{"formula": "bare Ru(10-10) surface versus a methylated amorphous SiO2 surface used to model SiOCH, with 2.8 Si-CH3 and 1.4 OH per nm²", "case": "initial uptake of bis(ethylcyclopentadienyl)ruthenium with no inhibitor, gas-phase precursor at a pressure of 10 Pa", "xc": "transition-state theory on optB88-vdW//r2SCAN+rVV10 (no better than guessing on published processes)", "remark": "r2SCAN+rVV10 missed its lab check on sticking probabilities; first steps on ideal surfaces, not a film's selectivity; one patch of a glass that a learned potential made; the slab may have a lower form; this approach missed its lab check on selectivity; uptake on Ru(10-10) may be too high; uptake on SiOCH may be too high", "log10[uptake rate on Ru(10-10) / uptake rate on SiOCH] at 250 °C": 14.7, "log10[uptake rate on Ru(10-10) / uptake rate on SiOCH] at 350 °C": 12.4}